{"compound": "hexagonal CaLaPd4Al2", "space_group": "P-6m2", "method": "r²SCAN", "La 5d orbital occupancy per atom": 2.0, "DOS-weighted average of E − EF over occupied La 5d states [eV]": -2.46, "La 4f orbital occupancy per atom": 0.2, "DOS-weighted average of E − EF over occupied La 4f states [eV]": -2.36, "Pd 4d orbital occupancy per atom": 9.4, "DOS-weighted average of E − EF over occupied Pd 4d states [eV]": -3.36}
{"compound": "orthorhombic Na2CuMnF8", "space_group": "Cmmm", "method": "r2SCAN+U", "Cu 3d orbital occupancy per atom": 9.1, "centre of gravity of the occupied Cu 3d states with respect to the top of the valence band [eV]": -2.11, "Mn 3d orbital occupancy per atom": 4.6, "centre of gravity of the occupied Mn 3d states with respect to the top of the valence band [eV]": -3.95, "F 2p orbital occupancy per atom": 5.6, "centre of gravity of the occupied F 2p states with respect to the top of the valence band [eV]": -2.23}
{"compound": "monoclinic Li2BiNpTe4", "space_group": "P2/m", "method": "r2SCAN+rVV10", "Bi 6s orbital occupancy per atom": 2.0, "centre of gravity of the occupied Bi 6s states with respect to the top of the valence band [eV]": -10.91, "Bi 6p orbital occupancy per atom": 2.5, "Np 6d orbital occupancy per atom": 2.0, "Np 5f orbital occupancy per atom": 4.2, "centre of gravity of the occupied Np 5f states with respect to the top of the valence band [eV]": -0.53}
{"compound": "Zr3Pd4Ga4", "space_group": "Immm", "method": "r²SCAN", "Ga 4p orbital occupancy per atom": 2.3, "DOS-weighted average of E − EF over occupied Ga 4p states [eV]": -3.24}
{"compound": "monoclinic ordered Mg3In0.5Ga1.5", "space_group": "P2_1/m", "method": "r²SCAN", "In 5s orbital occupancy per atom": 1.5, "DOS-weighted average of E − EF over occupied In 5s states [eV]": -5.51, "In 5p orbital occupancy per atom": 3.1, "DOS-weighted average of E − EF over occupied In 5p states [eV]": -2.82, "Ga 4s orbital occupancy per atom": 1.6, "DOS-weighted average of E − EF over occupied Ga 4s states [eV]": -6.01}
{"compound": "orthorhombic Sr3LaAl3TaO12", "space_group": "Cmmm", "method": "r²SCAN", "La 5d orbital occupancy per atom": 1.1, "DOS-weighted average of E − EF over occupied La 5d states [eV]": -2.64, "La 4f orbital occupancy per atom": 0.2, "DOS-weighted average of E − EF over occupied La 4f states [eV]": -1.62, "Al 3p orbital occupancy per atom": 0.7, "DOS-weighted average of E − EF over occupied Al 3p states [eV]": -3.82}
{"compound": "tetragonal LaNiAuSi2", "space_group": "I-4m2", "method": "r²SCAN", "Au 5d orbital occupancy per atom": 9.5, "DOS-weighted average of E − EF over occupied Au 5d states [eV]": -5.87, "Si 3p orbital occupancy per atom": 3.0, "DOS-weighted average of E − EF over occupied Si 3p states [eV]": -3.58}
{"compound": "cubic AuSbS", "space_group": "P2_13", "method": "r²SCAN", "Au 5d orbital occupancy per atom": 9.5, "DOS-weighted average of E − EF over occupied Au 5d states [eV]": -5.27, "Sb 5s orbital occupancy per atom": 1.8, "DOS-weighted average of E − EF over occupied Sb 5s states [eV]": -9.60, "Sb 5p orbital occupancy per atom": 2.9, "DOS-weighted average of E − EF over occupied Sb 5p states [eV]": -4.43}
{"compound": "monoclinic C8H18N4O3", "space_group": "C2/c", "method": "r2SCAN+rVV10", "C 2p orbital occupancy per atom": 2.7, "centre of gravity of the occupied C 2p states with respect to the top of the valence band [eV]": -5.79, "H 1s orbital occupancy per atom": 0.7, "centre of gravity of the occupied H 1s states with respect to the top of the valence band [eV]": -5.78, "O 2p orbital occupancy per atom": 4.6, "centre of gravity of the occupied O 2p states with respect to the top of the valence band [eV]": -3.93}
{"compound": "orthorhombic Ni4Nb2O9", "space_group": "Pbcn", "method": "r2SCAN+U", "Ni 3d orbital occupancy per atom": 8.2, "centre of gravity of the occupied Ni 3d states with respect to the top of the valence band [eV]": -2.81, "Nb 4d orbital occupancy per atom": 2.5, "centre of gravity of the occupied Nb 4d states with respect to the top of the valence band [eV]": -4.32, "O 2p orbital occupancy per atom": 5.0, "centre of gravity of the occupied O 2p states with respect to the top of the valence band [eV]": -3.22}
{"compound": "CaAg2CuF6", "space_group": "P21/c", "method": "r2SCAN+U", "Ag 4d orbital occupancy per atom": 10, "centre of gravity of the occupied Ag 4d states with respect to the top of the valence band [eV]": -0.70, "Cu 3d orbital occupancy per atom": 9.1, "centre of gravity of the occupied Cu 3d states with respect to the top of the valence band [eV]": -3.50, "F 2p orbital occupancy per atom": 5.7, "centre of gravity of the occupied F 2p states with respect to the top of the valence band [eV]": -3.65}
{"compound": "NH4SnBr3", "space_group": "P21", "method": "r2SCAN+rVV10", "Sn 5p orbital occupancy per atom": 1.2, "centre of gravity of the occupied Sn 5p states with respect to the top of the valence band [eV]": -3.37, "Br 4p orbital occupancy per atom": 5.5, "centre of gravity of the occupied Br 4p states with respect to the top of the valence band [eV]": -2.46}